Simulation summary

[HISS] O vacancy close to the GaN(0001)/HfO2 interface, 3.5 Å inside the a-HfO2 layer, measured from interface 2 with the N-face (000-1) of GaN, site bonded to 4 Hf atoms (remark: one site in one model; a metastable level in HSE06; the same calculation in HSE06 missed its lab check): E(+1/0) − E_V, with E_V of GaN = 3.78 eV
[HSE] an N vacancy with added 2 F near the interface of SiO2 on GaN(1-100), 0.5 Å into the GaN from interface 1 (remark: one site in one model; a metastable level; its depth differs with its charge; this method missed its lab check): E(0/-1) − E_V, with E_V of GaN = 2.45 eV
[r²SCAN] near-interface V_Ga at Al2SiO5/GaN(0001), 1.5 Å into GaN from interface 2, N-polarity (000-1) face of GaN touching Al2SiO5, 4 bonds to N (remark: one site in one model; the same calculation in HSE06 missed its lab check): E(-1/-2) − E_V, with E_V of GaN = 1.52 eV
[TASK] interstitial O near the interface of Al2O3 on GaN(0001), 3.8 Å into the amorphous Al2O3 from interface 1, the Ga face, (0001), of GaN against Al2O3, bonded to 2 Al + 1 Ga at charge 0, bonded to 2 Al + 1 Ga at charge -2 (remark: one site in one model; a metastable level in HSE06; the defect moves or rebonds away from this site; the same calculation in HSE06 missed its lab check): E(0/-1) − E_V, with E_V of GaN = 0.54 eV
[HISS] Fe on Ga's site with added H near the interface of Si3N4 on the polar faces of GaN, distance from interface 1 3.2 Å, within GaN, (0001) Ga-face in contact with Si3N4 (remark: one site in one model; one charge is only metastable; its depth differs with its charge; not checked against measurements): E(0/-1) − E_V, with E_V of GaN = 4.44 eV
[HSE] a Ga vacancy near the interface of pseudomorphic Al0.25Ga0.75N on GaN(0001), 3.6 Å into the GaN from interface 1, the Ga face, (0001), of GaN against Al0.25Ga0.75N, at a site bonded to 4 N (remark: one site in one model; a metastable level; the defect moves or rebonds away from this site; this method missed its lab check): E(+3/+2) − E_V, with E_V of GaN = 0.93 eV, E_CBM(GaN) − ε(+3/+2) = 2.28 eV, E(+3/+2) − E_V, with E_V of Al0.25Ga0.75N = 1.18 eV, E_CBM(Al0.25Ga0.75N) − ε(+3/+2) = 2.54 eV